Calculated properties

| Compound | Space group | System | Functional | Remark | Result | lab value |
|---|---|---|---|---|---|---|
| Al4Hf2C5 (aluminum hafnium carbide) | R-3m, No. 166 | N replacing C (next to 6 Hf), 20% N doping | DFT-PBEsol | - | cell parameter a 3.291 Å; c 40.48 Å; average bond length at the dopant site (6 nearest neighbors) 2.295 Å; ΔV/V (per-atom volumes) -1.565 % | - |
| TaAsCl | R3m, No. 160 | sheet, 3-layer | DFT-PBE | doubtful | E_vac − E_F 4.90 eV | - |
| Ba3In2O5F2 | I4/mmm, No. 139 | Cd replacing In, substituted fraction x = 1/4 | DFT-PBEsol | - | cell parameter a 4.169 Å; c 22.83 Å; average bond length at the dopant site (5 nearest neighbors) 2.140 Å; ΔV/V (per-atom volumes) 0.443 % | - |
| (110) anatase hafnium oxide surface | - | 4.2 Å thick layer | HSE06@PBE | - | computed band gap 4.45 eV | bulk HfO2 (phase not stated): band gap = 5.68 eV (approximate value) |
| Al4P2AsSb | P-42m, No. 111 | neutral As monovacancy, supercell of 32 atoms | LAK | doubtful | total spin moment per cell 0.333 Bohr magnetons; largest atomic spin magnetic moment 0.013 Bohr magnetons | - |
| BiInBr6 | - | neutral Bi-on-In antisite in a sheet, under +2.4% of biaxial strain in its plane, 32-atom cell, from the pure elements | MACE-MPA-0 (machine-learned potential) | - | defect formation enthalpy ΔH_f 0.17 eV | - |
| Be2PI | R3m, No. 160 | sheet, 2-layer | hybrid DFT (HSE06) | doubtful | IP 5.72 eV | - |
| (110) ordered Sn0.5Ge0.25Si0.25 surface | C2/m, No. 12 | H-passivated thin film, t = 18.3 Å | RPBE+D3 | - | IP 4.46 eV | - |